First-principles data

formula  symmetry  case  theory  scalar surface stress ½ Tr f (positive if tensile) [N/m]
(100) monoclinic BaSn2O4H2 surface  P21/m, No. 11  top layer O, then H  r2SCAN+rVV10  0.0
Cu2BeSiTe4  I-42m  (101) surface, ending in half a plane of Be over Te  r2SCAN+rVV10  0.1